DFT results

monoclinic Al2 P4 Sr3 (space group C2/c)
functional: HSE06 hybrid DFT
calculated E_g^dir: 1.97 eV

monoclinic B1 F1 K1 O4 P1 (space group Cc)
functional: HSE06 hybrid DFT
calculated E_g^dir: 8.17 eV

tetragonal Al3 Os1 (space group P4_2/mnm)
functional: DFT (PBE)
calculated E_g^dir: 0.92 eV

monoclinic Ge1 N2 Sr1 (space group P2_1/c)
functional: r2SCAN meta-GGA
calculated E_g^dir: 3.27 eV

Na3CuSeCl2 (space group R-3m)
functional: HSE06 hybrid DFT
calculated E_g^dir: 1.62 eV

cubic Ca3 P1 Sb1 (space group Pm-3m)
functional: HSE06 hybrid DFT
calculated E_g^dir: 1.22 eV

trigonal F6 Na1 Pb2 Tl1 (space group P3m1)
functional: HSE06 hybrid DFT
calculated E_g^dir: 4.63 eV

In(OH)2F·H2O (space group P21)
functional: HSE06 hybrid DFT
calculated E_g^dir: 5.29 eV